[DFT (PBEsol)] ScLiSTe (space group P3m1): lowest optical phonon at the zone centre (negative if imaginary) = 111.4 cm⁻¹